Calculations on YAgO2 (yttrium silver oxide) [P6_3/mmc] (8 GPa) with r²SCAN (remark: without LO-TO splitting) yield a highest zone-center phonon frequency of 702 cm-1.

With PET-OMAD-S (machine-learned potential), we obtain for Tl4As3Bi [Amm2] (remark: without LO-TO splitting) a highest zone-center phonon frequency of 177 cm-1.